According to r2SCAN+rVV10, Sb2Sc3Y2 in #12 has a mean atomic volume of 26 Å3/atom. According to r2SCAN meta-GGA, Au4GeMg3 in #166 has a mean atomic volume of 18 Å3/atom. According to r2SCAN+U+rVV10, Cl6CrTl2 in #225 has a mean atomic volume of 24 Å3/atom. At the r2SCAN meta-GGA level, Ni2Rh in #15 shows a mean atomic volume of 12 Å3/atom. According to r2SCAN meta-GGA, B6Co20W3 in #225 has a mean atomic volume of 10 Å3/atom. According to r2SCAN meta-GGA, Sb2ScZn in #8 has a mean atomic volume of 23 Å3/atom. According to r2SCAN meta-GGA, Ti2Nb5 in I4/mmm has a mean atomic volume of 18 Å3/atom. According to r2SCAN meta-GGA, BaNi2Sb2 in #11 has a mean atomic volume of 22 Å3/atom.